Calculated properties

PBE predicts that a (110) slab of magnesium oxide (MgO) (6.0-Å-thick slab) has an average nearest-neighbor distance of 2.011 Å, a film thickness measured between the outermost atomic centers of 4.414 Å and a shortest interatomic contact of 2.004 Å.